Task: estimate the LDA on r²SCAN+rVV10 geometries result for a free-standing (101) slab of monoclinic (P21/c) HfO2 with 7 cation layers (clean surface) (remark: not checked against measurements).
Answer: surface energy (mean of both faces) 2.0 J/m², energy relative to the bulk monoclinic (P21/c) phase 731.9 meV per cation and magnitude of the difference between its faces' vacuum levels 0.00 eV

Task: estimate the r²SCAN + SOC + Boltzmann transport with a constant mean free path result for NiAs-type IrSb (structure optimized with r2SCAN) (remark: not checked against measurements; the lattice has imaginary phonons at 295 K in one or more functionals).
Answer: transverse orbital magnetoresistance Δρ/ρ (averaged over three axes, with field times mean free path at 100 T nm) 0.78 %, transverse orbital magnetoresistance Δρ/ρ (averaged over three axes, with field times mean free path at 1000 T nm) 24 %, longitudinal orbital magnetoresistance Δρ/ρ (averaged over three axes, with field times mean free path at 100 T nm) 0.089 % and longitudinal orbital magnetoresistance Δρ/ρ (averaged over three axes, with field times mean free path at 1000 T nm) 3.6 %

Task: estimate the DFT-PBEsol result for TiO2:Sc,H (rutile, 2 Sc_Ti + 2 H_i in 8 f.u.) (stress-free P1 phase, most stable arrangement tested, ideal rutile frame with a ≤ b, single-domain state at fixed strain and 0 K) (remark: the same calculation in r2SCAN+rVV10 missed its lab check; undoped rutile TiO2 comes out much too soft).
Answer: permittivity between fields of ±1 MV/cm (along c) 47.1, polarization induced by 1 MV/cm (along c, in the stiffer sense) 4.05 μC/cm², energy density stored at 1 MV/cm (along c, in the stiffer sense) 2.01 J/cm³, polarization induced by 1 MV/cm (along c, in the softer sense) 4.12 μC/cm² and energy density stored at 1 MV/cm (along c, in the softer sense) 2.06 J/cm³

Task: estimate the HSE06 on r²SCAN geometries result for an In atom (bonded to 5 O; 3.44 Å from the defect) at an O vacancy holding two H (charge 0; as two H on metals; the missing O was bonded to 3 In and 1 Zn; nearest metals Zn at 1.9 Å, In at 2.2 Å, In at 2.2 Å, In at 2.3 Å and Ga at 3.1 Å) in amorphous InGaZnO4 quenched at 3 K/ps (remark: such values missed their lab check, which had only other elements; a learned potential made the glass).
Answer: quadrupole coupling C_Q of ¹¹⁵In 141 MHz

Task: estimate the LAK result for Ti on Si's site in a stack of amorphous SiO2 between Ru(0001) electrodes with 1.1 more O per nm² (2.6 Å from the electrode's outer plane at interface 1, at a site bonded to 4 O, 10.5×10¹³ per cm²) (remark: one site in one model; not checked against measurements).
Answer: formation energy at the electrode's Fermi level (against hcp Ti and Si) -1.06 eV

Q: What does optB88-vdW//r²SCAN+rVV10 give for the reaction N-H* + Ru(EtCp)2 → N-Ru(EtCp)* + EtCpH (Ru(EtCp)2 = bis(ethylcyclopentadienyl)ruthenium) at a full inhibitor layer of butylamine (bound by BuNH2 → C4H11N*; 1.7 per nm²), less one molecule per cell, on NH2/NH-terminated amorphous Si3N4 (4.3 NH2/nm², 4.3 NH/nm²) (surface cell area 1.16 nm²) (remark: not checked against measurements; an unconfirmed saddle; its edge-sharing tetrahedra may be unusually reactive; one patch of a glass that a learned potential made; the slab has a lower form)?
A: The transition-state energy (relative to the separated reactants) is 1.31 eV, the activation barrier (from the adsorbed state) is 2.62 eV and the shift of the transition-state energy by the inhibitor (inhibited less uninhibited surface, each at its best site) is 0.02 eV.

Q: What does r²SCAN-D4/SMD//B3LYP-D4 with 12 explicit outer waters give for the aqueous equilibrium [Sn(H2O)5]²⁺ + Cl⁻ ⇌ [SnCl(H2O)3]⁺ + 2 H2O (remark: the same calculation in ωB97M-V/SMD missed its lab check; the method's mean absolute error on like measurements is 1.9 log units)?
A: The log10 of the binding constant at 25 °C is -1.9.

Task: estimate the r²SCAN+rVV10 result for interstitial O at the coincidence interface of Al-terminated θ-CuAl2(001) with two sheets of graphene (one solute atom per 1.08 nm², matched at 3:20 surface cells, rotated by 15°, graphene strained by 3.5% and -0.4%) (remark: not checked against measurements; an idealized interface, with no sites tried inside the graphene).
Answer: free-surface segregation energy from an interstitial site in bulk CuAl2 (negative if bound) (solute on the CuAl2 fracture surface) -0.57 eV